Ag3SiSe4 [Pmn21] by r²SCAN+rVV10 → nearest neighbours (Si–Se) 2.27 Å, nearest neighbours (Ag–Se) 2.55 Å